Crystal & Symmetry & Case & Functional & Remark & Net spin on all the Ag atoms [electrons] & Net spin on all the Si atoms [electrons] \\
\hline
diamond cubic Si & Fd$\bar{3}$m & substitutional Ag, charge state -1, S = 1, approximately C_3v symmetry & HSE06 & the ground state is unsure & 0.32 & 1.68 \\